compound  space group  case  functional  workfunction [eV]  experiment
LaPRu(001) surface  P4/nmm  -  r2SCAN  2.64  -
PbSe3  I4/mcm  (103) surface  r²SCAN+rVV10  4.69  -
ScPo  P63/mmc  (10-12) surface  r²SCAN+rVV10  3.16  -
CsLi$_{4}$Pt$_{8}$(0001) surface  P$\bar{6}$m2  -  PBE  1.77  -
beta-BW(010) surface  Cmcm  -  r2SCAN  4.56  -
B2 HfRu(110) surface  -  -  PBE  4.28  -
δ-Ni$_{2}$Si(112) surface  -  ISPIN = 1  r2SCAN  4.84  Ni2Si (Pnma): work function = 4.94 eV
TiIrGe  Pnma  (101) surface  r2SCAN  4.25  -
Hf$_{2}$LiMgSi$_{2}$(111) surface  P$\bar{4}$m2  -  PBE  4.18  -
Al$_{5}$La$_{4}$Ru$_{3}$(010) surface  Amm2  -  r2SCAN  3.17  -
BiO2  P-3m1  (0001) surface  PBE  6.22  -
Ge$_{2}$LuRu$_{2}$(001) surface  I4/mmm  -  r²SCAN+rVV10  2.95  -
CsGeNi(001) surface  Pnma  ISPIN = 1  r2SCAN  1.85  -
Y2BiO2  I4/mmm  (103) surface  r2SCAN  3.56  -
A15 Mo$_{3}$Si(211) surface  -  -  r2SCAN  4.24  -
Be$_{2}$Th(10$\bar{1}$0) surface  P6/mmm  -  r2SCAN  2.76  -
Au$_{3}$Mg(114) surface  I4/mmm  -  r2SCAN  4.67  -
BaNiAs  P63/mmc  (11-20) surface, no spin  PBE  2.96  -
CaDySi2  Pmmn  (001) surface  r2SCAN  2.01  -
GeTeZr(001) surface  P4/nmm  -  r2SCAN  4.77  -
CeSi(010) surface  Cmcm  -  PBE  2.31  -
NaCl-type AsZr(100) surface  -  -  PBE  3.82  -
MgCu2-type Al$_{2}$Sr(111) surface  -  -  PBE  2.34  -
N$_{5}$NaTa$_{3}$(010) surface  Cmcm  -  PBE  2.17  -